{"formula": "V3AsO9", "sg": "Cc", "xc": "r2SCAN", "bulk modulus K [GPa]": 10}